With HSE06-D3(BJ)//r2SCAN+rVV10, we obtain for the etch step *Al + *OH + HF(g) + H2O(g) → *Al-F + H2O(g) + H2O(g) (HF turning OH into H2O, with H2O as the proton's relay) on hydroxylated Al2O3(0001) facet (alpha phase, bridge-site OH at 15.3 per nm²) (1.37 nm^2 surface supercell) (remark: not checked against measurements; a lower path may exist; a surface atom is also pulled from its site) a forward activation barrier starting from the adsorbed reactant of 1.73 eV, an energy of the transition state relative to the isolated reactants of 0.44 eV and a reverse activation barrier relative to the adsorbed products of 0.32 eV.
Calculations on the etch step (*Si)2(*SiF)SiF + H2O(g) → (*Si)2SiF(OH) + *SiHF (H2O breaking the Si-Si dimer bond) on fluorine-passivated Si(100)-2×1 surface with one fluorine atom on each dimer atom (supercell cross-section 1.18 nm²) with HSE06-D3(BJ)//r2SCAN+rVV10 with a ωB97M-V cluster correction (remark: r2SCAN+rVV10 missed its lab check on barriers) yield an E(TS) − E(adsorbed reactants) of 1.22 eV.
Calculations on the etch step (*O)3SiF + H2O(g) → (*O)2SiF(OH) + *OH (H2O breaking the Si-O back bond; once the site has reacted with 1 HF) on bare α-quartz SiO2(0001), closed by siloxane bridges (1.44 nm² cell) with HSE06-D3(BJ)//r2SCAN+rVV10 (remark: r2SCAN+rVV10 missed its lab check on barriers) yield an E(TS) − E(adsorbed reactants) of 1.37 eV, an E(TS) − E(separated reactants) of 1.11 eV, a reverse activation energy of 0.94 eV and an overall energy barrier (largest rise from any state to a later one) of 1.37 eV.
Calculations on the reaction Ga(CH3)3(g) + H* → Ga(CH3)2* + CH4(g) (exchange with a surface group; the molecule's C atom bonds to the surface group's H atom, and the rest of the molecule stays on the surface) at a surface N atom on hydrogen-terminated InN(000-1) surface (0.75 ML H coverage, 1.30 nm² surface cell) with RPBE//r2SCAN+rVV10 (remark: not checked against measurements) yield a surface reaction barrier from the adsorbed reactant, E_act of 1.45 eV, an apparent activation energy (TS relative to the separated reactants) of 0.95 eV and an Ea,rev (from adsorbed products) of 1.03 eV.
Calculations on the reaction Ge-H* + ZrCl4 → Ge-Cl* + ZrHCl3 (ligand's swap with surface hydrogen) on Ge(100)-(2×1), with one H on each dimer atom (1.28 nm² cell) with RPBE//r2SCAN+rVV10 (remark: not checked against measurements) yield a surface reaction barrier from the adsorbed reactant, E_act of 0.96 eV, an apparent activation energy (TS relative to the separated reactants) of 1.46 eV, an Ea,rev (from adsorbed products) of 0.04 eV and a maximum uphill energy along the full pathway through desorption, from any state to any later one of 1.46 eV.
Calculations on the reaction CoCp2 → Co(C5H5)* + C5H5* (dissociative adsorption) on bare TiN(100) (1.16 nm² cell) with rev-vdW-DF2//r2SCAN+rVV10 (remark: r2SCAN+rVV10 missed its lab check on barriers; its electronic state is in doubt) yield a surface reaction barrier from the adsorbed reactant, E_act of 0.86 eV, an apparent activation energy (TS relative to the separated reactants) of 0.07 eV, a reverse activation energy of 1.90 eV and an overall energy barrier (largest rise from any state to a later one) of 0.86 eV.
With r2SCAN+rVV10, we obtain for the etch step (*Ge)SiCl3 + *Ge-Cl → *Ge + *Ge + SiCl4(g) (SiCl4 leaving, with a neighbour's Cl; once the site has reacted with 2 Cl2) on (2×1)-reconstructed Si0.5Ge0.5(100) surface with each dimer atom terminated by one chlorine atom (at the Si that starts bonded to Cl at 2.07, Cl at 2.07, Cl at 2.08, Cl at 2.68 and Ge at 2.55 Å, whose 2.55 Å bond breaks, 1.22 nm² cell) (remark: this method missed its lab check on barriers; includes the strain of a crowded layer; one random arrangement of the alloy) an activation energy of 0.29 eV and a largest forward energy span between any two states of the reaction profile, including desorption of 0.32 eV.
Calculations on the reaction SiH2Cl2(g) + H* → SiH2Cl* + HCl(g) (exchange with a surface group; the molecule's Cl atom bonds to the surface group's H atom, and the rest of the molecule stays on the surface) at a surface N atom on H-covered GaN(000-1) (H on three top atoms in four, 1.05 nm² cell) with r2SCAN+rVV10 (remark: not checked against measurements; the products lie above the transition state; the saddle covers only part of the step) yield a surface reaction barrier from the adsorbed reactant, E_act of 0.09 eV, an apparent activation energy (TS relative to the separated reactants) of -1.57 eV and a maximum uphill energy along the full pathway through desorption, from any state to any later one of 1.95 eV.
With r2SCAN+rVV10, we obtain for the etch step SF6(g) → 2 F (each on 1 Ta) + SF4 (on 1 Ta), where the SF4 is held only through its F, with no bond from its S to the surface (SF6 breaking its S-F bond) on pristine TaC(100) surface (1.29 nm^2 surface supercell) (remark: not checked against measurements; no saddle was found) a forward activation energy, relative to the initial state (IS) of 0.00 eV.
With r2SCAN+rVV10, we obtain for the reaction N-H* + [Cu(iPr-amd)]2 → N-Cu2(iPr-amd)* + HiPr-amd (first ligand exchange; iPr-amd = N,N'-diisopropylacetamidinato) on β-Si3N4(0001) with 6.0 NH2 and 6.0 NH per nm² (1.50 nm² cell) (remark: this method missed its lab check on barriers; crowded by its periodic images) an E(TS) − E(adsorbed reactants) of 0.89 eV, a ΔE‡ relative to separated reactants of -0.46 eV and an activation barrier for the reverse reaction, starting from the adsorbed products of 0.22 eV.
Calculations on the reaction Si-Si + CH3OH → Si-OCH3 + H-Si of one molecule with one Si-Si bond in amorphous hydrogenated silicon with 10 at.% hydrogen content (simulated as H12Si108) (at one 2.43 Å bond picked for a low product, with the attacked Si bonded to 4 Si, and the leaving Si to 4 Si at angles of 62°, 91° and 119° to the bond) with rev-vdW-DF2 on r2SCAN+rVV10 geometries (remark: barely checked against measurements; a learned potential made the glass; other bonds change too; probably about 0.2 eV too low, to judge by coupled cluster on molecules; next to no barrier is left with zero-point energy; a higher saddle may lie on the way) yield an Ea (from the molecule's lowest state next to the bond) of 0.14 eV.
Calculations on the etch step (*C)3Si• + BCl3(g) → (*C)3SiCl + BCl2(g) (the dangling bond taking Cl from BCl3) on 4H-SiC(0001), with one H on each top Si atom (0.98 nm² cell) with r2SCAN+rVV10 (remark: this method missed its lab check on barriers; on the hexagonally stacked one of this polytype's two terraces; semilocal DFT tends to lower or remove radicals' barriers) yield an E(TS) − E(adsorbed reactants) of 0.55 eV, an E(TS) − E(separated reactants) of 0.25 eV, an Ea,rev (from adsorbed products) of 0.32 eV and a largest forward energy span between any two states of the reaction profile, including desorption of 0.55 eV.
With rev-vdW-DF2 on r2SCAN+rVV10 geometries, we obtain for the reaction Ge-Se + NH3 → Ge-NH2 + H-Se of one molecule with one Ge-Se bond in amorphous GeSe (mean over 3 typical bonds) (remark: barely checked against measurements; a learned potential made the glass; probably about 0.2 eV too low, to judge by coupled cluster on molecules; many such bonds gave no path; at some sites the attacked bond doesn't fully break; a higher saddle may lie on the way; at some sites a higher saddle may lie on the way; at some sites it includes the molecule's move from another atom, where it may react more easily) an Ea (from the molecule's lowest state next to the bond) of 1.45 eV.
With rev-vdW-DF2//r2SCAN+rVV10, we obtain for the reaction O-H* + ZrCp(NMe2)3 → O-Zr(C5H5)(NMe2)2* + HNMe2 (first ligand exchange) on hydroxylated bixbyite In2O3(111), OH_br density = 3.4 nm⁻² (br = bridging) (periodic surface cell, 1.78 nm²) (remark: r2SCAN+rVV10 missed its lab check on barriers; a barrierless path may exist) a surface reaction barrier from the adsorbed reactant, E_act of 0.01 eV, an apparent activation energy (TS relative to the separated reactants) of -1.20 eV and an Ea,rev (from adsorbed products) of 0.23 eV.
With r2SCAN+rVV10, we obtain for the reaction F* + BF2* → BF3 (ligand's removal by a reducing agent's fragment; following BF3 → BF2* + F*; the grafted B is bonded to three Ta of the surface) on clean tantalum (110) surface (periodic surface cell, 1.23 nm²) (remark: not checked against measurements) an activation energy of 0.78 eV and an Ea,rev (from adsorbed products) of 0.07 eV.
Calculations on the reaction Ti-O + H2S → Ti-SH + H-O of one molecule with one Ti-O bond in TiO2 (amorphous) (for the bond with the lowest-energy transition state found) with rev-vdW-DF2 on r2SCAN+rVV10 geometries (remark: barely checked against measurements; a learned potential made the glass; probably about 0.2 eV too low, to judge by coupled cluster on molecules; the search is unsure in glasses with a metal; the molecule may have easier ways to react; the attacked bond doesn't fully break; includes the molecule's move from another atom, where it may react more easily) yield an Ea (from the molecule's lowest state next to the bond) of 0.40 eV.